According to r2SCAN with semicore states, a Zn atom (bonded to 4 O at 1.89 to 2.10 Å) in amorphous InGaZnO4 of low density (5.53 g/cm³) (defect-free, quenched sample 7) (remark: such values missed their lab check; a learned potential made the glass) has a quadrupole coupling C_Q of ⁶⁷Zn of -20.1 MHz.